DFT results

Compound, Space group, Method, Average volume per atom [Å³/atom]
MgLi4P2, P42/mnm, DFT-HSE06, 14.9
La3Tl3Se2STe3, Cm, DFT-r2SCAN, 34.8